Simulation summary

Within HISS, Co₆Mn in No. 12 is found to have a density of states within about 0.2 eV of the Fermi level of 0.196 states/eV per atom, a spin polarisation near the Fermi level of 3.43 % and a largest spin moment on one atom of 3.723 μB. SiSe₂ (silicon(IV) selenide) in No. 122 was studied in PET-MAD-S 1.6+D3(BJ) (machine-learned potential), where its shear modulus (Hill average) equals 19.29 GPa, its Young's modulus (Hill average) equals 47.36 GPa, its elastic constant C11 equals 52.38 GPa, its elastic constant C12 equals 2.79 GPa, its elastic constant C13 equals 28.57 GPa and its elastic constant C33 equals 49.13 GPa. Within MACE-MPA-0 (machine-learned potential), AlW₅N₆ in No. 156 is found to have a shear modulus (Hill average) of 68.01 GPa, a Young's modulus (Hill average) of 183.1 GPa, an elastic constant C11 of 362.0 GPa, an elastic constant C12 of 207.1 GPa, an elastic constant C13 of 131.4 GPa and an elastic constant C33 of 220.3 GPa. Within HSEsol, MgGe₂ in No. 136 is found to have a calculated band gap of 0.00 eV. Within TASK, La₂Te₂S in No. 166 (+3% equibiaxial strain in (0001), other strain components zero) is found to have a hole mass (harmonic mean over directions) of 1.503 m_e. Within vdW-DF2, Ni₃Pd₃Co₄ in No. 156 is found to have a density of states within about 0.2 eV of the Fermi level of 1.131 states/eV per atom, a spin polarisation near the Fermi level of -70.91 % and a largest spin moment on one atom of 1.799 μB. Within PET-MAD-S 1.6+D3(BJ) (machine-learned potential), rocksalt potassium bromide (+3% uniaxial strain parallel to [111]) is found to have an energy relative to the unstrained cell of 1.611 meV/atom and a uniaxial stress, positive in tension of 0.498 GPa. Within MEAM (force field), CoNi7 in Fm-3m is found to have a bulk modulus of 195 GPa. Hf3Zr2N4 in C2/m (+2.4% biaxial strain in the (001) plane, other dimensions held) was studied in r²SCAN, where its mean distance to the nearest neighbour equals 2.242 Å, its shortest distance from N to its first shell of neighbours equals 2.208 Å and its longest distance from N to its first shell of neighbours equals 2.395 Å. Within LDA (VWN), BiVO₃ in No. 221 (constrained to the AlBiO₃ lattice) is found to have a net moment of 0.00 μB per atom. Ir₁₃Cr₃ in No. 38 was studied in PBEsol+DMFT, where its largest lasting moment of a d shell in the paramagnet equals 0.889 μB, its largest instantaneous moment of a d shell equals 2.275 μB and its mass enhancement of the quasiparticles equals 1.341. Within SOGGA, KV2Br6 in P-31m (spins alternating (0001) planes) (remark: doubtful: it includes the strain energy of another functional's geometry) is found to have an energy relative to the ferromagnetic start of 1.65 meV per V atom.